* Ni₃Sn₄ (C2/m), r²SCAN geometry, b < c < a setting: r²SCAN mean Fermi velocity 6.93 ×10⁵ m/s
* Cl–Si(100)(2×1) with one Si–Cl bond per dimer atom, Ru atom (in O4Ru; bonded to 4 O, and to Si of the surface) of reacted RuO4 (split into Ru (on Si) and 4 × O (on Si)), surface coverage 0.85 nm⁻²: r2SCAN on r2SCAN+rVV10 geometries (remark: other products may be lower) Bader charge of Ru (ground state) 0.35 e
* elementary step NH₂* → NH* + H* on NH-precovered Ir(211) (9.1 NH/nm²), surface cell area 1.09 nm²: harmonic transition-state theory on optB88-vdW//rev-vdW-DF2 (remark: the same calculation in rev-vdW-DF2 missed its lab check on clean surfaces' barriers; the layer rearranges into a higher form than its reference, and a lower one may exist) log10 of the forward rate constant in s⁻¹ (200 °C) 2.4, log10 of the forward rate constant in s⁻¹ (300 °C) 4.2, log10 of the forward rate constant in s⁻¹ (400 °C) 5.5, log10 of the backward rate constant in s⁻¹ (300 °C, per site at unit coverages) 9.2
* SiO₂ on (110) silicon, Si dangling bond (backed by three Si, a centre of the Pb family) near the interface, 0.9 Å into the Si from interface 1, total charge 0, reaction: Si• + NH3 → Si-NH2 + H: RPBE + transition-state theory with a kT/h prefactor (remark: one path at one site in one model; the released atom ends up bonded, not free; an end point may not be fully relaxed; more than one step, with one saddle converged; not checked against measurements) log10 of the zero-point-corrected reverse rate per second (at 125 °C) 8.8, log10 of the zero-point-corrected reverse rate per second (at 400 °C) 10.7
* reaction O2* → 2 O* on Si-terminated MnP-type RhSi(011) (axes b < a < c): harmonic transition-state theory on RPBE//rev-vdW-DF2 (remark: it probably has a faster way to split) log10 of the forward rate constant in s⁻¹ (200 °C) 13.0, log10 of the forward rate constant in s⁻¹ (300 °C) 13.1, log10 of the forward rate constant in s⁻¹ (400 °C) 13.1, log10 of the backward rate constant in s⁻¹ (300 °C, per site at unit coverages) -6.2, log10 of the reaction probability per collision from the gas (300 °C) 0.0
* gaseous GeF3(OH), name: trifluoro(hydroxy)germane: B2GP-PLYP-D3(BJ)//ωB97X-D3(BJ) (remark: not checked against measurements) vertical ionization energy 13.67 eV, adiabatic ionization energy 12.60 eV, adiabatic electron affinity 1.01 eV, anion vertical detachment energy 3.34 eV
* self-trapped holes (peroxide, charge state +2) in amorphous In-Zn-O (In:Zn = 2:1), charge +2, as a peroxide ion, with O bonded to In at 2.17 Å, Zn at 2.41 Å, and O bonded to Zn at 2.01 Å, In at 2.23 Å, In at 2.47 Å: r²SCAN (remark: a learned potential made the glass; the holes would rather be in the valence band) O-O bond length 1.494 Å, highest harmonic wavenumber of the defect's atoms, with the host held 844 cm-1, mean Bader charge of that O -0.72 e
* H_fcc/Ru(0001) at θ_H = 1, Cl atom (in ClF; bonded to F, and to Ru of the surface) of reacted ClF3 (split into ClF2 (on Ru) and F (on Ru)), surface coverage 0.99 nm⁻²: PBEsol ΔSCF on r2SCAN+rVV10 geometries (remark: its lab check passed, but had no case like this; other products may be lower) core-level Cl 2p3/2 binding energy (from the Fermi level, calibrated to one measured line) 199.29 eV
* amorphous indium gallium zinc oxide with an atomic ratio of In:Ga:Zn = 10:1:1, Zn atom (bonded to 4 O; 2.93 Å from the defect) at interstitial H (charge -1; as a hydroxyl; nearest metals In at 2.5 Å, In at 2.8 Å, In at 2.8 Å, Ga at 2.8 Å and Zn at 2.9 Å): LAK on r2SCAN geometries (remark: such values missed their lab check; a learned potential made the glass; it may ionize in a larger cell; metals trap two of the electrons, and in HSE06 such forms are almost never as stable as charge +1; includes a lasting rearrangement of the glass) quadrupole coupling C_Q of ⁶⁷Zn -17.3 MHz
* a-Si₃N₄ surface bearing 4.3 NH₂ groups and 4.3 NH groups per nm², reaction C3H8Cl2NSi* + H* → C3H9Cl2NSi at a full inhibitor layer of trichloro(propyl)silane (bound by Si(nPr)Cl3 + H* → SiC3H7Cl2* + HCl; 2.6 per nm²), 1.16 nm² supercell: transition-state theory on HSE06-D3(BJ)//r2SCAN+rVV10 (remark: r2SCAN+rVV10 missed its lab check on layers' densities and losses; its edge-sharing tetrahedra may be unusually reactive; one patch of a glass that a learned potential made; other bonds change too; the slab has a lower form) log10 of the reverse rate constant in s⁻¹ (250 °C) 8.1, Arrhenius activation energy of desorption of the gaseous product (250 °C) 0.95 eV, log10 of the rate constant of desorption of the gaseous product in s⁻¹ (250 °C) 9.1
* hydroxylated (101) surface of α-cristobalite SiO₂, 4.9 OH nm⁻², all single silanols, reaction O-H* + BCl3 → O-BCl2* + HCl (first ligand exchange), 1.63 nm² surface cell: ωB97M-V//r2SCAN+rVV10 with a CCSD(T) cluster correction (remark: not checked against measurements) adsorption energy before reaction (negative if bound) -0.67 eV
* GaN, Fe replacing Ga (Fe_{Ga}), q = 0, S = 5/2, approximately C_3v symmetry: HSE net spin on all the Fe atoms 4.14 electrons, net spin on all the Ga atoms 0.11 electrons, net spin on all the N atoms 0.76 electrons
* InGaZnO₄ (amorphous), Ga atom (neighbours O at 1.81, 1.83, 1.89 and 1.89 Å; nearest metal In at 2.98 Å; 2.45 Å from the defect) at an O vacancy (charge +2; the missing O was bonded to 2 In and 1 Zn; nearest metals In at 2.2 Å, Ga at 2.4 Å, Zn at 2.7 Å, Ga at 3.0 Å and In at 3.0 Å): r²SCAN (remark: such values missed their lab check; a learned potential made the glass) quadrupole coupling C_Q of ⁷¹Ga -22.8 MHz, field-gradient asymmetry η 0.39
* perovskite SrTiO3 with 1 Ga for Ti and 1 interstitial H in 4 formula units, lowest arrangement found, stress-free, space group Pm: HSE06 on r2SCAN+rVV10 geometries (remark: not checked against measurements) computed band gap 3.4 eV
* amorphous HfO₂ with 6.7 OH/nm², reaction O-H* + HfCp(NMe2)3 → O-Hf(C5H5)(NMe2)2* + HNMe2 (HfCp(NMe2)3 = (cyclopentadienyl)tris(dimethylamido)hafnium) at a full inhibitor layer of benzenethiol (bound by PhSH + OH* → C6H5S* + H2O; 4.2 per nm²), less one molecule per cell,, 1.19 nm² supercell, gas pressure 10 Pa: transition-state theory on r2SCAN+rVV10 (remark: not checked against measurements; a surface atom is drawn up, over an unknown barrier; from a constrained structure, not a true saddle; one patch of a glass that a learned potential made; the true top may be higher; with estimated vibrations) log10 of the net rate per site in s⁻¹, ignoring competing reactions (150 °C) -7.9, log10 of the net rate per site in s⁻¹, ignoring competing reactions (250 °C) -7.8, log10 of the net rate per site in s⁻¹, ignoring competing reactions (350 °C) -7.7
* aqueous complexation of [Cd(H₂O)₇]²⁺ by C₂H₇NO yielding [Cd(C₂H₇NO)(H₂O)₄]²⁺ + 3 H₂O, ligand, in any protonation state: ethanolamine: DLPNO-CCSD(T)/CBS//B3LYP-D4 plus ωB97M-V/SMD solvation with no outer waters (remark: the same calculation in ωB97M-V/SMD missed its lab check; the method's mean absolute error on like measurements is 9.5 log units) log10 of the binding constant at 25 °C 8.4